| compound | system | theory | remark | result |
|---|---|---|---|---|
| amorphous InGaZnO_x (In/Ga/Zn molar ratio 3/1/1) | O atom (bonded to 2 In and 1 Ga at 1.81 to 2.18 Å), defect-free, quenched sample 6 | HSE06 on r2SCAN geometries | such values missed their lab check; a learned potential made the glass | NQCC C_Q for ¹⁷O 5.10 MHz |
| fluorinated monoclinic ZrO2(-111) at a coverage of 18.0 F nm⁻² | recoil ejection of O from the surface, kick 50° from the outward normal at a random open azimuth to the O atom, which has 3 O-Zr bonds to the surface and lies 1.89 Å below the highest atom, 1.33 nm² cell at 0 K | HSE06 on r2SCAN geometries | not checked against measurements | ΔE for removal of neutral O to infinity (all atoms frozen) 9.22 eV |
| otherwise pristine 2×1-reconstructed silicon (001) surface | band of the Si-H stretch of SiH bonded to three Si (one mode per cell) at the reacting site before the step Br* + H* → HBr(g) (at the two atoms of one dimer (Si-Br and Si-H)), 2.4 nm² cell | PBEsol | not checked against measurements | surface-normal component of the infrared intensity per cell 8.5 km/mol |
| α-cristobalite SiO2(101) with 4.9 single silanols per nm² | reaction O-SiH2(NMe2)* + H2O → O-SiH2(OH)* + HNMe2 (co-reactant's ligand exchange; following O-H* + SiH2(NMe2)2 → O-SiH2(NMe2)* + HNMe2; the grafted Si is bonded to one O of the surface), 1.63 nm² cell | r2SCAN+rVV10 | not checked against measurements | reactant adsorption energy (negative if bound) -0.71 eV; reaction energy with reactants and products at infinite separation -0.08 eV; reaction energy at the best site found, after byproduct desorption and relative to the separated reactants -0.47 eV; energy of reaction with all products still adsorbed, relative to the isolated reactants -0.80 eV; ΔE_des (gaseous product) 0.72 eV |